{"compound": "clean Ir(111)", "system": "Cl atom (bonded to Ta, and to Ir of the surface; one of 4 alike) of intact adsorbed TaCl5, coverage 0.98 per nm²", "method": "PBEsol ΔSCF on r2SCAN+rVV10 geometries", "remark": "its lab check passed, but had no case like this", "Cl 2p3/2 core-electron binding energy (CEBE) from EF on a scale anchored to one measured line [eV]": 198.35}
{"compound": "tungsten adatom on tantalum (110)", "method": "RPBE", "remark": "the same calculation in r2SCAN+rVV10 missed its lab check on metal adatoms", "energy of adsorption from the free atom (negative for stable adsorption) [eV]": -6.113}
{"compound": "IGZO (ZnInGaO4)", "space_group": "R3m", "system": "Ga-site Pb (Pb_Ga)", "method": "DD-RSH-CAM", "remark": "a lower state may be missing; a further charge may be stable; this method missed its lab check", "q_max (stable charge states) [e]": 1, "q_min (lowest stable charge state) [e]": -1}
{"compound": "the reaction MoH(Cp)* → MoH* + (Cp)* on Si-terminated Mo3Si(110)", "method": "r2SCAN+rVV10//rev-vdW-DF2", "remark": "the same calculation in rev-vdW-DF2 missed its lab check", "reaction barrier measured from the adsorbed reactant [eV]": 2.63}
{"compound": "gaseous C2HF⁻", "system": "doublet, anion of: fluoroacetylene", "method": "ωB97X-D3(BJ)", "remark": "the ion is at best metastable", "Hirshfeld charge of the CH group [e]": -0.48, "net Hirshfeld charge on the carbon atom carrying no hydrogen atoms [e]": -0.32, "q_Hirshfeld(F) [e]": -0.20, "Hirshfeld spin population on the CH group": 0.43, "spin population from Hirshfeld analysis on the carbon atom carrying no hydrogen": 0.47, "Hirshfeld spin on F": 0.10}
{"compound": "SiH3SiH2SiH2 adsorbed on Si-terminated ZrSi2(021) (axes c < a < b)", "method": "RPBE//rev-vdW-DF2", "remark": "the same calculation in rev-vdW-DF2 missed its lab check", "formation energy relative to SiH4(g) and H2(g) [eV]": -0.34}
{"compound": "vapor-phase elimination of atomic F from TaF5(NH3) to give TaF4(NH3)", "method": "ωB97M-V//ωB97X-D3(BJ)", "remark": "not checked against measurements", "bond dissociation energy D_0 [eV]": 6.29}
{"compound": "gaseous MgEtCl", "system": "name: chloro(ethyl)magnesium", "method": "ωB97M-V//ωB97X-D3(BJ)", "Mg 3s contribution to the orbital occupied by the extra electron at the optimized anion geometry [%]": 50, "C 2p contribution to the orbital occupied by the extra electron at the optimized anion geometry [%]": 9, "C 2s contribution to the orbital occupied by the extra electron at the optimized anion geometry [%]": 4, "share of the attached electron's orbital in the relaxed anion not accounted for by the isolated atoms' occupied shells [%]": 31, "rms radius of the added electron's orbital at the anion equilibrium geometry [angstrom]": 2.7}
{"compound": "reaction Ti(CH3NCH2)(N(CH3)2)2(Cp)* → Ti(N(CH3)2)2(Cp)* + CH3NCH2* on N/Ti-terminated TiN(100)", "method": "harmonic transition-state theory on RPBE//rev-vdW-DF2", "decadic logarithm of the forward rate coefficient in s⁻¹ at 200 °C": 0.0, "decadic logarithm of the forward rate coefficient in s⁻¹ at 300 °C": 2.4, "decadic logarithm of the forward rate coefficient in s⁻¹ at 400 °C": 4.1, "common logarithm of the rate constant of the back reaction in s⁻¹ per site, at 300 °C and unit coverages": -1.3}
{"compound": "bare m-HfO2(-111) surface", "system": "Si atom (bonded to 2 N and 2 C) of intact adsorbed SiMe2(NMe2)2, coverage 0.76 per nm²", "method": "PBEsol ΔSCF on r2SCAN+rVV10 geometries", "remark": "its lab check passed, but had no case like this; at best metastable, as a reacted form is lower", "silicon 2p3/2 ionisation energy referred to the adsorbate-free surface's vacuum level after calibration against a single measured line [eV]": 106.71}
{"compound": "F adatom on Rh(111)", "method": "RPBE//rev-vdW-DF2", "remark": "the same calculation in rev-vdW-DF2 missed its lab check on binding energies", "G_ads (harmonic), 10 Pa, 200 °C [eV]": -2.25, "G_ads (harmonic), 10 Pa, 300 °C [eV]": -2.04, "G_ads (harmonic), 10 Pa, 400 °C [eV]": -1.84}
{"compound": "3C-carborundum", "system": "Si-site Zr (Zr_Si), neutral", "method": "DFT-PBEsol", "remark": "from a small supercell, whose images affect the defect strongly", "isotropic on-site force constant of Zr [eV/Å²]": 25.1}
{"compound": "aluminium (Al)", "space_group": "Fm-3m", "system": "substitutional Hf (Hf_Al)", "method": "LAK + defect scattering theory", "Δρ0/c in the dilute limit [μΩ cm per at.%]": 6.17}
{"compound": "Si2N2O", "space_group": "Cmc21", "system": "F on O's site next to F on O's site, charge 0, atom: F with 1 Si at 1.75 Å, part of the defect", "method": "HSE06 ΔSCF on r2SCAN geometries", "remark": "such values missed their lab check, which had only other elements", "F 1s core-level binding energy shift relative to substitutional F on the O site in charge state +1 [eV]": -5.14}
{"compound": "the gas-phase reaction CH3CH(CH3)NH2 → CH3CHCH3 + NH2", "method": "r2SCAN-D4//PBE0-D3(BJ)", "remark": "not checked against measurements", "ΔH_rxn at 298 K [kJ/mol]": 320.7}
{"compound": "the gas-phase reaction SiMe3(iPr) → SiMe3 + iPr", "method": "PBE0-D3(BJ)", "BDE at 298 K [kJ/mol]": 333.4, "entropy of reaction at 298 K and 1 bar [J/(mol K)]": 193}
{"compound": "CrB-type tantalum monoboride", "method": "DFT-PBEsol", "remark": "not checked against measurements", "Sharvin conductance per unit area through the (111) plane [×10¹⁵ S/m²]": 0.508, "⟨G/A⟩ in the ballistic limit, averaged over all plane normals [×10¹⁵ S/m²]": 0.530}
{"compound": "O vacancy near where SiO2 meets the (1-100) face of 4H-SiC", "system": "5.5 Å into the amorphous SiO2 from interface 2, at a site bonded to 2 Si", "method": "hybrid DFT (HSE06)", "remark": "one site in one model; a metastable level; this method missed its lab check", "vertical charge transition level (charge +2 to +1) above the valence-band maximum of 4H-SiC [eV]": 3.01, "E_relax after vertical transition (+2 → +1) [eV]": 1.91, "1D configuration coordinate offset ΔQ, charge states +2/+1 [amu^½ Å]": 2.6}
{"compound": "otherwise H-terminated Si(001)-(2×1)", "system": "reaction BH3(g) → BH2* + H* (dissociative adsorption; BH2 goes to the Ge atom and H to the Si atom) at the two atoms of one dimer (bare Si and bare Ge), 2.36 nm² cell", "method": "ωB97M-V//r2SCAN+rVV10 with a CCSD(T) cluster correction", "remark": "r2SCAN+rVV10 missed its lab check on barriers", "activation energy with respect to the adsorbed reactant [eV]": 0.02, "apparent barrier referenced to separated reactants [eV]": -1.85}
{"compound": "amorphous phase of In-Ga-Zn-O with 1:3:6 cation stoichiometry", "system": "O atom (bonded to 2 Ga and 2 Zn; 3.15 Å from the defect) at an O vacancy holding one H (charge -1; as H on metal; the missing O was bonded to 1 Ga and 2 Zn; nearest metals Ga at 1.5 Å, Zn at 1.7 Å, Zn at 1.8 Å, Zn at 2.7 Å and Ga at 3.3 Å)", "method": "DFT (r2SCAN)", "remark": "such values missed their lab check; a learned potential made the glass; metals trap two of the electrons, and in HSE06 such forms are almost never as stable as charge +1", "¹⁷O quadrupole coupling C_Q (eQV_zz/h) [MHz]": 2.90, "ηQ": 0.53}
{"compound": "an isolated pair of neutral He and Al atoms", "system": "lowest electronic state found, relative to the separate atoms", "method": "scalar-relativistic r2SCAN", "remark": "not checked against measurements", "interatomic potential at 0.25 Å [eV]": 429.8, "interatomic potential at 0.3 Å [eV]": 301.8, "interatomic potential at 0.35 Å [eV]": 224.5, "interatomic potential at 0.4 Å [eV]": 173.7, "interatomic potential at 0.45 Å [eV]": 136.6, "interatomic potential at 0.5 Å [eV]": 107.5}
{"compound": "Σ83 (735)/[11-2] symmetrical tilt grain boundary of face-centered cubic Au", "method": "RPBE", "remark": "the same calculation in r2SCAN missed its lab check", "EGB [J/m2]": 0.306}
{"compound": "Si adatom on Si-terminated W5Si3-type W5Si3(110)", "system": "ideal cut", "method": "RPBE", "remark": "not checked against measurements; another, rearranged cut of this plane is lower", "E_form^eff (T = 300 °C, vs. bulk crystal at exact stoichiometry) [eV]": 0.87}
{"compound": "isolated system of one neutral hydrogen atom and one neutral barium atom", "system": "lowest electronic state found, relative to the separate atoms", "method": "scalar-relativistic ωB97M-V", "remark": "not checked against measurements", "interatomic potential at 0.6 Å [eV]": 92.66, "interatomic potential at 0.7 Å [eV]": 58.43, "interatomic potential at 0.8 Å [eV]": 37.31, "interatomic potential at 0.9 Å [eV]": 24.10, "interatomic potential at 1 Å [eV]": 15.70, "interatomic potential at 1.1 Å [eV]": 10.23}
{"compound": "a-SiBCN (8 at.% H, Si28B24N54C8H10 supercell)", "system": "reaction Si-N + HF → Si-F + H-N of one molecule with one Si-N bond, at one 1.86 Å bond picked for a low transition state, with the attacked Si bonded to 3 N and 1 C, and the leaving N to 3 Si at angles of 107° and 119° to the bond", "method": "r2SCAN+rVV10", "remark": "this method missed its lab check on reaction energies; the glass is a bond-switching model; this glass's gap and easiest reactions may be those of defects; the attacked bond doesn't fully break", "reaction free energy (25 °C, 1 bar of each gas) [eV]": -1.68, "reaction free energy (400 °C, 1 bar of each gas) [eV]": -1.10, "reaction free energy (900 °C, 1 bar of each gas) [eV]": -0.34}
{"compound": "Ga2O3 in the amorphous phase", "system": "Ga atom (bonded to 4 O; 3.48 Å from the defect) at interstitial H (charge -1; as a hydroxyl; nearest metals Ga at 2.5 Å, Ga at 2.5 Å, Ga at 2.6 Å, Ga at 2.7 Å and Ga at 2.7 Å)", "method": "DFT (r2SCAN)", "remark": "not checked against measurements; a learned potential made the glass; metals trap two of the electrons, and in HSE06 such forms are almost never as stable as charge +1; includes a lasting rearrangement of the glass; without the cell's charged background, about 0.2 eV higher per unit of positive charge; with the core hole its sign may differ", "ΔEB(Ga 1s, initial state) with respect to the pristine-film Ga average [eV]": 0.03, "initial-state Ga 1s core-level shift (CLS) from the same atom's binding energy in the pristine structure [eV]": -0.03}
{"compound": "isolated system of one neutral zinc atom and one neutral palladium atom", "system": "lowest electronic state found, relative to the separate atoms", "method": "scalar-relativistic CCSD(T)", "remark": "not checked against measurements", "interatomic potential at 1.2 Å [eV]": 58.94, "interatomic potential at 1.3 Å [eV]": 36.79, "interatomic potential at 1.4 Å [eV]": 22.52, "interatomic potential at 1.5 Å [eV]": 13.47, "interatomic potential at 1.6 Å [eV]": 7.720, "interatomic potential at 1.8 Å [eV]": 1.809}
{"compound": "Si-terminated (021) surface of C49-TiSi2 (indexed with a < c < b) with a layer of adsorbed C atoms", "system": "1.36 nm² cell", "method": "rev-vdW-DF2", "remark": "not checked against measurements", "mean formation energy per adsorbate at 0.7 per nm², against CH4(g) and H2(g) [eV]": 1.26, "mean formation energy per adsorbate at 2.2 per nm², against CH4(g) and H2(g) [eV]": 1.26, "mean formation energy per adsorbate at 3.7 per nm², against CH4(g) and H2(g) [eV]": 1.26, "mean formation energy per adsorbate at 5.9 per nm², against CH4(g) and H2(g) [eV]": 1.66, "mean formation energy per adsorbate at 7.4 per nm², against CH4(g) and H2(g) [eV]": 1.77}
{"compound": "SiO2 on Si0.75Ge0.25(001) biaxially strained to the Si lattice constant", "system": "O atom (bonded to 1 H at 0.97 Å and 2 Si at 1.77 Å; bonded to the added H; 5.4 Å into the amorphous SiO2 from the interface) at interstitial H (charge +1; 4.5 Å into the amorphous SiO2 from the interface) in a stack", "method": "hybrid DFT (HSE06)", "remark": "one small model of the interface; the alloy is an ordered stand-in", "ground-state intrinsic atomic orbital (IAO) charge on the oxygen atom [e]": -0.75}
{"compound": "amorphous ternary oxide containing indium and zinc in a mole ratio of 1 to 2", "system": "O atom (neighbours Zn at 2.04 Å (which has 4 O), In at 2.13 Å (4 O), In at 2.22 Å (6 O), In at 2.31 Å (6 O); 2.98 Å from the defect) at an O vacancy (charge +1; the missing O was bonded to 4 In; nearest metals In at 1.9 Å, In at 2.1 Å, In at 2.5 Å, Zn at 2.9 Å and In at 2.9 Å)", "method": "DFT (r2SCAN)", "remark": "a learned potential made the glass; it may ionize in a larger cell; this form is never the stable one in HSE06", "s contribution to the local spin moment in the PAW sphere [electrons]": 0.007, "p-electron spin moment of the atom within its PAW sphere [electrons]": 0.066}
{"compound": "MoF4/t-MoSi2(112) (Si-terminated)", "method": "rev-vdW-DF2", "remark": "this method missed its lab check on binding energies; some starts fell apart, so it may be short-lived", "G_ads (harmonic), 10 Pa, 200 °C [eV]": -1.51, "G_ads (harmonic), 10 Pa, 300 °C [eV]": -1.22, "G_ads (harmonic), 10 Pa, 400 °C [eV]": -0.93}
{"compound": "NO adsorbed on Ru(10-11)", "system": "0.93 nm² cell", "method": "r2SCAN+rVV10//rev-vdW-DF2", "E_ads per adsorbate at 1.1 nm⁻² (average, negative = bound) [eV]": -3.19, "E_ads per adsorbate at 3.2 nm⁻² (average, negative = bound) [eV]": -3.20, "E_ads per adsorbate at 4.3 nm⁻² (average, negative = bound) [eV]": -3.14, "E_ads per adsorbate at 7.6 nm⁻² (average, negative = bound) [eV]": -2.91, "E_ads per adsorbate at 8.6 nm⁻² (average, negative = bound) [eV]": -2.92, "E_ads per adsorbate at 9.7 nm⁻² (average, negative = bound) [eV]": -2.88}